Simulation summary

WHCp2 adsorbed on W(110)
functional: RPBE//rev-vdW-DF2
remark: the same calculation in rev-vdW-DF2 missed its lab check
E$_{form}$ (ref. W(s), CH$_{4}$(g), H$_{2}$(g)): 11.08 eV

amorphous Ga2O3, O atom (neighbours Ga at 1.86 Å (which has 4 O), Ga at 1.88 Å (4 O), Ga at 1.94 Å (6 O)), defect-free, quenched sample 2
functional: LAK ΔSCF on r2SCAN geometries
remark: not checked against measurements; a learned potential made the glass
ΔBE(O 1s) relative to the O mean in the defect-free film: 0.55 eV

amorphous InGaZnO4 of low density (4.75 g/cm³), In atom (bonded to 5 O; 3.95 Å from the defect) at interstitial H (charge -1; as H on metal; nearest metals In at 1.9 Å, In at 2.1 Å, In at 2.8 Å, In at 2.8 Å and Zn at 2.9 Å)
functional: r2SCAN meta-GGA
remark: not checked against measurements; a learned potential made the glass; the structure isn't a minimum in HSE06; usually not the lowest form at this charge; without the cell's charged background, about 0.2 eV higher per unit of positive charge; with the core hole its sign may differ
In 1s binding energy shift in the initial-state approximation, relative to the In mean in the pristine film: -0.20 eV
In 1s binding energy shift without final-state effects, relative to the same atom in the absence of the defect: -0.30 eV

amorphous HfO2 with 6.7 OH per nm², reaction O-H* + MoO2Cl2 → O-MoO2Cl* + HCl at a full inhibitor layer of ethanol (bound by EtOH + OH* → C2H5O* + H2O; 5.9 per nm²), 1.19 nm² cell
functional: HSE06-D3(BJ)//r2SCAN+rVV10
remark: not checked against measurements; a surface atom is drawn up, over an unknown barrier; from a constrained structure, not a true saddle; one patch of a glass that a learned potential made; the true top may be higher
transition-state energy relative to the separated reactants: 0.39 eV
activation barrier from the adsorbed state: 1.12 eV
ΔE$_{TS}$, inhibited minus uninhibited surface, each at its best site: 1.54 eV

NEt3 adsorbed on Si(100)-(2×1), with one Cl on each dimer atom, coverage 0.85 per nm², intact
functional: r2SCAN+rVV10
slab deformation energy: 0.00 eV
deformation energy of the adsorbate: 0.02 eV
interaction term of the adsorption energy, with adsorbate and surface in their deformed geometries: -0.45 eV
nonlocal dispersion contribution to the adsorption energy: -0.31 eV

Y(Hf) substitutional point defect at the 180° domain wall with (010) wall plane in FE orthorhombic Pca2_1 HfO$_{2}$, defect of charge -1 at (0, 0, 0) in paraelectric parent coordinates, one per 53 Å² of Pbca-like wall, tetragonal pattern inverted, polar layers unshifted
functional: HSE06 on r2SCAN+rVV10 geometries
remark: not checked against measurements; uncorrected for its images' field, which can attract the wall
defect–wall interaction energy, with attraction counted as positive: 0.044 eV
absolute energy difference between the two domains: 0.001 eV

Fe_i (intralayer) in free-standing monolayer 2H-WS$_{2}$
functional: r2SCAN+rVV10
remark: the same atoms are lower as another defect; not checked against measurements
zero-charge defect formation energy, bcc iron metal reservoir: 5.98 eV

amorphous SiO2 on amorphous InGaZnO4, O atom (bonded to 2 Si at 1.62 Å with an angle of 123°; 5.8 Å into the amorphous SiO2 from the interface) in a stack
functional: HSE06 ΔSCF
remark: atoms' shifts narrowly missed their lab check; one small model of the interface; includes this model's interface dipole
ΔE$_{B}$(O 1s) referenced to the average line position inside the a-InGaZnO$_{4}$ layer: 1.53 eV

etch reaction of Si(SiH$_{3}$)$_{2}$(OH)-SiH$_{3}$ with HF + HCl (silicon cluster model, Si-Si bond breaking, aqueous), microsolvated by 3 additional H2O, c(preassociated etchant) = 1 mol/L, associative path
functional: LC-ωPBE-D3(BJ)/SMD//B3LYP-D4
remark: this method missed its lab check
ΔG$_{RC}$ relative to isolated reactants (T = 25 °C): 16.5 kJ mol⁻¹
ΔG(separated reactants → TS1) for Si-F formation with 2 H transfers at 25 °C: 80.9 kJ mol⁻¹
ΔG(INT) vs. separated reactants (adduct, 25 °C): 74.5 kJ mol⁻¹
G$_{rel}$ of TS2 (Si–Si scission + 2 H transfers, 25 °C, zero at isolated reactants): 135.9 kJ mol⁻¹
free energy of the product complex with respect to the isolated reactants at 25 °C: -75.8 kJ mol⁻¹

Au (gold), Ge on a lattice site
functional: DFT (PBEsol)
remark: this method missed its lab check
isotropic elastic dipole (positive for lattice expansion): 1.2 eV

gas-phase reaction RhI3 → RhI2 + I
functional: PBE0-D3(BJ)
remark: not checked against measurements; a ground state's spin is unsure
BDE at 298 K: 161.8 kJ mol⁻¹
reaction entropy at 298 K and 1 bar: 130 J/(mol K)

low quartz (silica), Sn substituting for Si, charge -1, spin 1/2, about C1 symmetry, nucleus: O with 1 Si at 1.57 Å and 1 Sn at 1.99 Å, 1.99 Å from the atom with the most spin
functional: HSE06 hybrid DFT
remark: a lower, rearranged state exists
p-orbital spin population in the atom's PAW sphere: 0.012 electrons

β-Si3N4(0001) with 6.0 OH and 6.0 NH per nm², carrying the product of O-H* + MoO2Br2 → O-MoO2Br* + HBr, reaction MoO2Br* + H2 → MoHOBr(OH)*, 1.50 nm² surface unit cell
functional: r2SCAN+rVV10
remark: not checked against measurements; the reference surface relaxed to a lower form; the slab has a lower form
transition-state energy relative to the separated reactants: 1.50 eV
energy change of reaction from isolated reactants to adsorbed products: 0.26 eV

first intermediate in the aqueous cleavage of the Si-N bond of Si(OSiH3)(NH2)2-NHSiH3 (a cluster model of silicon oxynitride) by water (helped by H3PO4), 3 further explicit waters, etchant at 1 mol/L, associative path; at this point: adduct
functional: ωB97M-V/SMD//B3LYP-D4
Si–N(leaving group) Wiberg bond index: 0.78
q$_{IAO}$(central Si): 1.75 e
IAO partial charge of the leaving nitrogen atom: -1.17 e

interstitial O in a stack of orthorhombic Hf0.5Zr0.5O2 between TiN(111) electrodes with 5.6 more O per nm², 1.5 Å from the outermost electrode layer at interface 2, areal density 6.3×10¹³ cm⁻²
functional: LAK
remark: one site in one model; the defect moves or rebonds away from this site; not checked against measurements
formation energy at the metal gate Fermi level, chemical potential from O$_{2}$ molecules: -3.73 eV

3C-SiC [F-43m], interstitial As, charge +1, 2 unpaired electrons, no free-carrier scattering, 1e20 defects/cm³
functional: HSE06 (partly with r2SCAN force constants) + T-matrix and Boltzmann transport
remark: the same calculation in r2SCAN missed its lab check on dopants that give free carriers; the defect's scattering is probably a little low; leaves out scattering by the defect's spin or reorientation; may not be converged in the phonon mesh; rough, as a distortion around the defect is nearly unstable
phonon thermal conductivity degradation (T = 300 K): 72 %
increase in thermal resistivity at 300 K: 4.8 m K/kW

clean Ru(0001), B atom (in BH2; bonded to 2 H, and to 3 Ru of the surface) of the adsorbed product of the step BH3 → BH2* + H*, adsorption density 0.99 nm⁻²
functional: RPBE ΔSCF on r2SCAN+rVV10 geometries
remark: its lab check passed, but had no case like this; the product may have lower forms
Fermi-referenced B 1s XPS binding energy calibrated to a single measured peak: 188.80 eV

the reaction BH3* → BH2* + H* on Mo(110) precovered with 10.7 O per nm², 1.12 nm² cell
functional: harmonic transition-state theory on r2SCAN+rVV10//rev-vdW-DF2
remark: the same calculation in rev-vdW-DF2 missed its lab check on clean surfaces' barriers; the layer has a lower arrangement that the search missed; the barrier may be far too high, as the path may not begin at the reactant's lowest pose; the layer rearranges into a higher form than its reference, and a lower one may exist; the barrier may be too low, as DFT didn't follow the whole path
log10 of the forward rate constant in s⁻¹ at 200 °C: 5.1
log10 of the forward rate constant in s⁻¹ at 300 °C: 6.5
log10 of the forward rate constant in s⁻¹ at 400 °C: 7.4

gaseous AlMe2(NMe2)⁺, doublet, cation of: (dimethylamido)dimethylaluminium
functional: ωB97X-D3(BJ)
energy of zero-point vibrations: 4.162 eV

dissociative electron attachment to gas-phase SnH$_{2}$Cl yielding Cl⁻ and SnH$_{2}$
functional: r2SCAN-D4//ωB97X-D3(BJ)
remark: not checked against measurements
0 K thermochemical threshold energy: -0.53 eV

amorphous In-Ga-Zn oxide (In:Ga:Zn = 3:1:1), O atom (bonded to 1 In, 1 Ga and 2 Zn; to 2 In, 1 Ga and 1 Zn without the defect; 2.19 Å from the defect) at an O vacancy (charge 0; the missing O was bonded to 2 In and 1 Zn; nearest metals In at 1.7 Å, Zn at 1.8 Å, In at 1.9 Å, In at 3.3 Å and Zn at 3.3 Å)
functional: r2SCAN meta-GGA
remark: not checked against measurements; a learned potential made the glass; it may ionize in a larger cell; includes a lasting rearrangement of the glass; with the core hole its sign may differ
O 1s binding energy shift in the initial-state approximation, relative to the O mean in the pristine film: -0.46 eV
O 1s binding energy shift without final-state effects, relative to the same atom in the absence of the defect: -0.04 eV

substitutional P at the Ti site 5.1 Å below the Si/Ti-terminated Ti$_{5}$Si$_{3}$(0001) surface, phosphorus relaxes away from the ideal site
functional: rev-vdW-DF2
P height above the topmost atoms of the clean surface: -4.04 angstrom
distance of P from the ideal lattice position: 1.84 angstrom
minimum P–Ti interatomic distance: 2.38 angstrom
partial charge on P from Bader analysis: -1.29 e
maximum host-atom displacement Δr$_{max}$: 0.30 angstrom

InAs (indium arsenide), Sn substituting for In, defect charge +1, carrier-phonon scattering not included
functional: PBEsol (partly with r2SCAN force constants) + T-matrix and Boltzmann transport
remark: the same calculation in r2SCAN missed its lab check on dopants that give free carriers; the defect's scattering is probably a little low; the host's gap nearly or wholly closes in this functional
phononic thermal conductivity at 300 K with 1 × 10¹⁷ defects per cubic centimeter: 20.8 W/mK
lattice thermal conductivity (LTC) with 1 × 10^18 defects/cm^3 at T = 300 K: 20.8 W/mK
lattice thermal conductivity at 300 K for a defect concentration of 1 × 10¹⁹ cm⁻³: 20.6 W/mK
κ$_{L}$ at 300 K with 1 × 10²⁰ defects/cm³: 18.9 W/mK
κ$_{lat}$(300 K) at a defect concentration of 1×10²¹ cm⁻³: 13.7 W/mK

wurtzite-type AlN with zinc substituted on 8.33% and titanium on 8.33% of the cation sites, (0001) monodomain film, in-plane biaxial strain -3%, a single quasi-random Al$_{40}$Zn$_{4}$Ti$_{4}$N$_{48}$ configuration
functional: DFT (PBEsol)
remark: not checked against measurements
C11: 391 GPa
C12: 177 GPa
C13: 123 GPa
C33: 389 GPa
C44: 85 GPa

unsupported (001) nanosheet comprising 2 cationic layers of orthorhombic Pca21-Hf$_{0.5}$Zr$_{0.5}$O$_{2}$, P$_{s}$ along c, interleaved Hf and Zr atomic layers, each surface carrying 2 H$_{2}$O and the positive one donating 1 H⁺ to the negative one, counts per 26 Å² cell
functional: r2SCAN+rVV10
remark: not checked against measurements
average Bader charge per cation in cation layer 1 from the P+ surface: 2.68 e
average Bader charge per cation in cation layer 2 from the P+ surface: 2.68 e

the gas-phase reaction YCp2(vinyl) → YCp2 + vinyl
functional: PBE0-D3(BJ)
Y-C bond length to the leaving ligand in the reactant: 2.321 angstrom
sum of Wiberg-Mayer bond orders to the leaving ligand: 0.69
relaxed stretching force constant of the bond being broken: 161 N/m
Bader charge of the leaving ligand in the reactant: -0.67 e
vertical bond dissociation energy, electronic energy only: 368 kJ mol⁻¹

the aqueous oxidation of the Si-Ge bond of Si(OSiH3)(GeH3)2-GeH3 (a cluster model of SiGe under its native oxide) by peracetic acid, 3 further explicit waters, etchant at 1 mol/L, one-step oxidation
functional: ωB97M-V/C-PCM//B3LYP-D4
remark: this method missed its lab check; the change with temperature is unreliable; ωB97M-V's barriers for Ge and SiGe are far above those from measured etch rates
log10 of the per-bond transition state theory rate in s⁻¹ at 80 °C in 1 M etchant: -5.9

gaseous BMe(OMe)2, name: dimethoxy(methyl)borane
functional: binary-encounter-Bethe (BEB) theory on Hartree-Fock orbitals with an ωB97M-V threshold
remark: not checked against measurements
peak electron-impact TICS: 12.8 Å²
electron kinetic energy at the ionisation cross-section peak (E$_{peak}$): 84 eV

tetragonal ZrO$_{2}$ in P42/nmc with Si at 6.25% of the cation sites and uncompensated O vacancies at 3.12% of the O sites, fully relaxed Zr$_{30}$Si$_{2}$O$_{62}$ supercell, one special quasi-random structure
functional: r2SCAN+rVV10
mean Born dynamical charge of Si: 3.69 e
mean Born dynamical charge of Zr: 5.30 e
mean Born dynamical charge of O: -2.69 e

a-TiO$_{2}$ with an OH site density of 4.1 sites/nm², reaction O-[C3H9Si]* + MoO2Cl2 → O-MoOCl2(O[C3H9Si])* at a full inhibitor layer of (dimethylamino)trimethylsilane (bound by SiMe3(NMe2) + H* → SiC3H9* + C2H7N; 3.4 per nm²), 10 Pa gas pressure, 1.46 nm² cell
functional: transition-state theory on optB88-vdW//r2SCAN+rVV10
remark: not checked against measurements; one patch of a glass that a learned potential made; the product can fall back, so it assumes a further step that takes 1 s; with estimated vibrations
log10 of the net turnover frequency in s⁻¹ at 250 °C, neglecting competing reactions: -8.7
log10 of the net turnover frequency in s⁻¹ at 400 °C, neglecting competing reactions: -9.8
log10 of the net turnover frequency in s⁻¹ at 550 °C, neglecting competing reactions: -10.5

a parallel bilayer of WSe2 in AbA BcB stacking, at -1% biaxial strain, sites lettered from the bottom, anions in capitals
functional: r2SCAN+rVV10
remark: not checked against measurements
vacuum-aligned VBM at K (upper-side vacuum): -5.304 eV
wavefunction weight on layer 1 from the bottom at the valence band edge E$_{v}$: 0.00 %
wavefunction weight on layer 2 from the bottom at the valence band edge E$_{v}$: 100 %
CBM at 0.55 of Γ→K vs. vacuum (top surface): -3.709 eV
CBM weight on layer 1 from the bottom: 57 %
CBM weight on layer 2 from the bottom: 43 %

indium gallium oxide (amorphous, 1 In per 1 Ga), O atom (bonded to 1 In and 2 Ga; 3.20 Å from the defect) at an O vacancy holding two H (charge 0; as two H on metals; the missing O was bonded to 1 In and 2 Ga; nearest metals Ga at 1.9 Å, Ga at 2.0 Å, In at 2.2 Å, In at 3.5 Å and Ga at 3.7 Å)
functional: r2SCAN meta-GGA
remark: such values missed their lab check; a learned potential made the glass
nuclear quadrupole coupling constant C_Q of ¹⁷O: 4.85 MHz
η (EFG): 0.84